First-principles data

H interstitial in amorphous In-Ga-Zn-O (In:Ga:Zn = 2:1:1), charge state 0, H–Zn bonds 1.80 and 1.90 Å, H–In bond 2.02 Å, shortest H–O distance 2.21 Å / DFT-r2SCAN (remark: a learned potential made the glass) / Bader charge of H -0.22 e
sinoite (N$_2$OSi$_2$), $\mathrm{Al_{Si}}$, charge -1, C1 symmetry, atom: the defect's Al, with 1 O and 3 N as neighbours / HSE06 at r²SCAN's lattice / single-atom (Einstein) wavenumber (stiffest axis, with all other atoms held) 569 cm-1
a 5-atom Au cluster on Ru(0001), with a full layer of H in fcc hollows, unreacted with the surface / r²SCAN+rVV10 (remark: this method missed its lab check; rests on an intact structure that is metastable against reacting with the surface; the flat form isn't level) / energy of the heaped or upright form less the flat-lying form -0.05 eV
Al(CH$_2$CHCH$_2$)Cl$_2$ on Al/Co-terminated CoAl(110) / detailed balance with unit sticking on rev-vdW-DF2 (remark: this method missed its lab check on binding energies; some starts fell apart, so it may be short-lived) / log10 of the desorption rate constant in s⁻¹ (200 °C) -12.3 / log10 of the desorption rate constant in s⁻¹ (300 °C) -6.9 / log10 of the desorption rate constant in s⁻¹ (400 °C) -3.1